| Crystal | Symmetry | Theory | Result |
|---|---|---|---|
| Al3Au4Zn | P4/mmm | r²SCAN | density 12.11 g/cc; mean nearest-neighbour distance 2.742 Å; unit cell dimension a 3.303 Å; cell length c 11.75 Å; average distance from the Al site to its first coordination shell 2.896 Å |
| Al2Au2ZrHf | Amm2, orthorhombic | r²SCAN | density 10.75 g/cc; mean bond length at the Zr site for 14-fold coordination 3.101 Å; mean bond length at the Hf site for 14-fold coordination 3.070 Å |